Simulation summary

| formula | space group | system | method | remark | result |
|---|---|---|---|---|---|
| Bi1.75Ir0.25Te3 | R-3m | random alloy | r²SCAN+rVV10 | - | E_mix 11.8 meV per atom; mixing enthalpy interaction parameter 0.269 eV per shared site; crystallographic density D_x 7.83 g/cc; excess volume relative to Vegard's law 1.3 % |
| B2S3 | #14 | (1 0 2) surface plane, terminated by B2S3 over B2S3 | r²SCAN+rVV10 | - | cleavage energy per unit area 16.1 meV Å⁻²; mean tensile surface stress (τ_11 + τ_22)/2 -0.1 N/m |
| wolframite-type O4ScTa | - | oxygen vacancy (V_O), at (0.28, 0.39, 0.06), Wyckoff 4g, synthesis conditions most conducive to this defect | r²SCAN with HSE06 band edges | further charges may be stable | defect formation energy ΔH_D,q (q = +2, E_F = E_V) -5.62 eV; defect formation energy ΔH_D,q (q = +1, E_F = E_V) -1.96 eV; defect formation energy ΔH_D,q (q = 0, E_F = E_V) 2.03 eV; defect formation energy ΔH_D,q (q = -1, E_F = E_V) 7.11 eV |
| 2H-AlN | - | nitrogen-site carbon paired with aluminum-site yttrium (C_N–Y_Al) | HSE06 | C_N–Y_Al(+4) may not be converged | transition level (+3/+4) above E_v 0.37 eV; transition level (+3/+4) below E_c 5.22 eV |